- V2Pt [Fmmm], (001) surface, 11.7 Å film: r2SCAN D(E) averaged from about 0.2 eV below to about 0.2 eV above E_F 1.373 states/eV per atom
- Rb3KZnP2 [R3m]: PBEsol calculated density 2.771 g/cm^3, average nearest-neighbor distance 2.864 Å, unit cell dimension a 5.790 Å, c 26.18 Å, average distance d_avg from K to the 9 nearest atoms 3.713 Å, average distance d_avg from Rb to the 9 nearest atoms 3.668 Å
- Au8Sn [I4/mmm], (001) surface, 6.1 Å film: HSE12 (remark: doubtful: it includes the strain energy of another functional's geometry) surface energy per unit area 0.89 J/m^2
- Mn2GeBr6 [C2/m, monoclinic], Te substitutional on Br (Te_Br) (next to 2 Ge and 1 Mn), on 1 of 24 sublattice sites: r2SCAN+rVV10 total spin moment m_s of the cell 39 μ_B, maximum atom-resolved spin moment 4.603 μ_B
- AlBN2 [R3m, rhombohedral], (11-20) surface, 5.7 Å thick film: sX-LDA CBM depth below vacuum 2.66 eV
- ordered PbS0.25Te0.125Se0.625 [I4/mmm, tetragonal]: r2SCANh (remark: doubtful: it includes the strain energy of another functional's geometry) energy relative to the composition-weighted average of Pb4STe3 and Pb4SSe3 in their P4/mmm forms 5.885 meV per atom
- ordered Ta0.5Nb0.5C [P4/nmm, tetragonal], (100) surface, 7.9 Å thick film: MACE-MPA-0 (machine-learned potential) surface energy per unit area 2.61 J/m^2
- Cs3AgF4 [Immm, orthorhombic], neutral missing Cs atom (V_Cs) (6-fold site), calculated in a cell of 32 atoms: r2SCAN+D3(BJ)-ATM calculated largest E_g near the Fermi energy 2.774 eV, calculated HOMO-LUMO gap 0.000 eV
- Ag7Cu2 [C2/m, monoclinic], neutral Cu on the Ag site (Cu_Ag) (site 2 of 4), Cu-rich case, periodic cell with 36 atoms: HSE06 (remark: doubtful: it includes the strain energy of another functional's geometry) E_form 0.24 eV
- Ti3Co2Al [P4/mmm, tetragonal], (110) surface, 8.0 Å thick film: PBEsol average nearest-neighbor distance 2.471 Å, distance between the top and bottom atomic planes of the slab 6.419 Å, minimum distance between any two atoms 2.328 Å
- LiCO2 [P21/c, monoclinic], neutral missing C atom (V_C), calculated in a cell of 32 atoms: MS-B86bl calculated largest E_g near the Fermi energy 2.984 eV, calculated HOMO-LUMO gap 2.984 eV
- Cs3Au2I [C2/c]: r2SCAN electron effective mass 0.84 m_e
- Sc4Ru2PdGa [R-3m, rhombohedral]: vdW-DF3-opt1 (remark: doubtful: it includes the strain energy of another functional's geometry) formation energy -0.71 eV/atom
- ordered In0.5Ga0.5As, (110)-cut slab, thickness ~8 Å, P replacing the outermost As atoms: LDA E_vac − E_VBM 5.33 eV
- YPt2Zn [P4/mmm, tetragonal]: MS1 D(E) averaged from about 0.4 eV below to about 0.4 eV above E_F 0.233 states/eV per atom
- ordered Ga0.75Al0.25As0.75Sb0.25 [R3m, rhombohedral], P substitutional on As (P_As) (site 2 of 3), on 1 of 12 sublattice sites: r2SCAN substitution energy E_sub 0.01 eV
- Sc2InSe [R-3m], Sn substituting for In, 1 in 7: r2SCAN+SOC (remark: doubtful: it includes the strain energy of another functional's geometry) substitution energy E_sub -0.43 eV
- Ir2Si [Pnma, orthorhombic], (100) surface, 13.1 Å thick film: HSE06 (remark: doubtful: it includes the strain energy of another functional's geometry) surface energy per unit area 2.74 J/m^2
- Sr2CaNi7B2 [C2/m, monoclinic]: r2SCAN D(E) averaged from about 0.4 eV below to about 0.4 eV above E_F 0.360 states/eV per atom
- LaNiSb [P63/mmc, hexagonal], Pb substitutional on Sb (Pb_Sb), on 1 of 8 sublattice sites: HSE06 D(E) averaged from about 0.4 eV below to about 0.4 eV above E_F 0.238 states/eV per atom
- MnPt3O8, neutral missing Pt atom (V_Pt) in a sheet, calculated in a cell of 36 atoms: HSE06 (remark: not the ground state; doubtful: the run may have ended in a false, metastable or unconverged electronic or spin state) calculated largest E_g near the Fermi energy 0.810 eV, calculated HOMO-LUMO gap 0.810 eV, total spin moment m_s of the cell 7 μ_B
- TaV3Mo4 [Pmmm, orthorhombic], W substitutional on vanadium (W_V) (site 1 of 2), on 1 of 12 sublattice sites: r2SCAN+SOC substitution energy E_sub 0.01 eV
- hcp silver, Na substitutional (Na_Ag), on 1 of 36 sublattice sites: r2SCAN D(E) averaged from about 0.4 eV below to about 0.4 eV above E_F 0.262 states/eV per atom
- LaPdSb2 [P4/nmm, tetragonal], (100) surface, 8.9 Å thick film: HSEsol calculated band-gap energy 0.00 eV
- Cd4ZnS4Te [R3m], Cu substituting for Cd (site 4 of 4), 1 in 16: r2SCAN (remark: doubtful: the moment doesn't fit the electron count, so bands are partly filled on this k-mesh) total spin moment m_s of the cell 0.556 μ_B, maximum atom-resolved spin moment 0.195 μ_B
- Ga2Sn2Bi [I4/mmm, tetragonal], (101) surface, 7.5 Å thick film: r2SCAN (remark: doubtful) workfunction 4.00 eV
- Zr3FeCu [C2/m, monoclinic]: PET-OMat-S (machine-learned potential) (remark: doubtful) modulus of rigidity (Hill average) 22.45 GPa, aggregate Young's modulus Y (VRH) 62.70 GPa, VRH Poisson's ratio 0.397, longitudinal acoustic velocity (polycrystalline average) 4.333 km/s, polycrystalline shear wave velocity 1.794 km/s, Debye temperature (elastic) 227.6 K
- Ti2IrAl3 [P63/mmc], neutral Ir-on-Ti antisite, 36-atom cell, from the pure elements: LDA (remark: doubtful: it includes the strain energy of another functional's geometry) E_form -0.21 eV
- HfV2Ga4 [I4/mmm], (101) surface, 12.0 Å film: vdW-DF3-opt1 workfunction 4.79 eV
- BaFe2Al9 [P6/mmm, hexagonal], Pt substitutional on Fe (Pt_Fe), on 1 of 4 sublattice sites: SG4 D(E) averaged from about 0.4 eV below to about 0.4 eV above E_F 0.418 states/eV per atom
- Ag2ZnSnS4 [I-42m], Cu substituting for Ag, 1 in 8: PBEsol calculated HOMO-LUMO gap 0.058 eV
- phosphonium bromide [P4/nmm, tetragonal]: GLLB-SC calculated band-gap energy 7.21 eV